compound	system	method	remark	peak electron-impact TICS [Å²]
gaseous TeCl(NHtBu)	name: (tert-butylamido)chlorotellurium	binary-encounter-Bethe (BEB) theory on Hartree-Fock orbitals with an ωB97M-V threshold	this method missed its lab check	20.4
gaseous SiCp	name: (cyclopentadienyl)silicon	binary-encounter-Bethe (BEB) theory on G0W0 levels//ωB97X-D3(BJ)	this method missed its lab check	16.4
gaseous POBr2	name: dibromooxophosphorus	binary-encounter-Bethe (BEB) theory on Hartree-Fock orbitals with an ωB97M-V threshold	this method missed its lab check	11.1
gaseous Al(O2CH)3	name: tris(formato)aluminium	binary-encounter-Bethe (BEB) theory on G0W0 levels//ωB97X-D3(BJ)	this method missed its lab check	16.8